Task: estimate the PBEsol on HSE06 geometries result for Y at an interstitial site (Y_i) in diamond cubic silicon (charge +1, spin 1, about C3v symmetry, nucleus: Si with 4 Si at 2.35 to 2.36 Å, 5.97 Å from the atom with the most spin, mean of 6 alike) (remark: the ground state is unsure).
Answer: net spin within the atom's Voronoi cell 0.009 electrons

Q: What does DD-PBE0 on HSE06 geometries give for a defect pair of antisite Si on the C sublattice and a vacancy on the C sublattice (SiC–VC) in 4H-silicon carbide (4H polytype, charge +1, spin 1/2, on the quasi-cubic site of C and the quasi-cubic site of C, about C1 symmetry, nucleus: Si with 4 Si at 2.16 to 2.21 Å, part of the defect, 3.5 Å from the atom with the most spin)?
A: The net spin within the atom's Voronoi cell is 0.022 electrons.